tetragonal Fe5Ga2Al in No. 139 by GGA-PBEsol => elastic constant C13 164.9 GPa, elastic constant C33 245.2 GPa, elastic constant C44 137.3 GPa, largest spin moment on one atom 2.443 μB, Poisson's ratio (Hill average) 0.323
tetragonal Sc5Bi4Te in No. 87 by r²SCAN => density of states within about 0.2 eV of the Fermi level 0.307 states/eV per atom
Pt5Ni7 in C2/m, Cu substituting for Ni (site 2 of 3), 1 in 21 by r²SCAN => substitution energy 0.05 eV
monoclinic LaAgGeTe3 in No. 11 by HSEsol => theoretical widest gap near the Fermi level 1.280 eV, theoretical gap between filled and empty levels 1.280 eV
In2Ga2BAs5 in R3m, (11-20) surface, 6.0 Å film by LDA => electron affinity 4.54 eV
tetragonal Ca4InSb(101) surface in No. 123, 12.9 Å film by r2SCAN+SOC => electron affinity 2.27 eV
monoclinic Mg2Cd3ZnTe6 in No. 8, neutral Zn on the Mg site (site 2 of 2), 36-atom cell, from the pure elements by r2SCAN+D3(BJ)-ATM => defect formation energy 1.09 eV
monoclinic InGa5N4As2 in No. 8, neutral N on the As site (next to 3 Ga and 1 In), 36-atom cell by r2SCAN+D3(BJ)-ATM => density of states within about 0.4 eV of the Fermi level 0.034 states/eV per atom